First-principles data

chromium gallium carbide MAX phase, Y_Cr, 1 in 16; r2SCAN (remark: doubtful); density of states within about 0.4 eV of the Fermi level 0.534 states/eV per atom; spin polarisation near the Fermi level 36.15 %; net spin moment of the cell 17.2 μB; largest spin moment on one atom 2.341 μB
Y3InN2 (P63/mmc); r2SCAN; density of states within about 0.4 eV of the Fermi level 0.339 states/eV per atom